First-principles data

| formula | case | theory | remark | result |
|---|---|---|---|---|
| Cr solute atom at the [1-10]-axis Σ11 symmetric tilt CSL boundary on the (113) plane of fcc Ir | solute on the Ir site 2.3 Å away from the interface plane, boundary area of 0.86 nm² per solute atom | r²SCAN | this method missed its lab check | segregation energy from a substitutional site in bulk Ir (negative if bound) 0.03 eV |
| Ni segregant at the N-terminated Ir(111)/TiN(111) coincidence interface | 1.02 nm² of interface per solute atom, surface cell ratio 16:13, relative rotation 13.9°, residual TiN strain 0.8% / 0.8% | r²SCAN | not checked against measurements; an idealized interface, with no sites tried inside the TiN | segregation energy from a substitutional site in bulk Ir (negative if bound) (most stable site) -0.76 eV |